First-principles data

the reaction Hf(NH)Br2* → HfBr2* + NH* on Hf/N-terminated HfN(100) was studied in rev-vdW-DF2 (remark: the program warned about an electronic state), where its dTS(Hf-N), breaking bond equals 3.41 Å, its magnitude of the imaginary frequency at the transition state in the rigid-slab approximation equals 174 1/cm, its transition-state net Bader charge of the adsorbate equals -1.23 e and its zero-point energy correction to the forward activation energy equals -0.03 eV.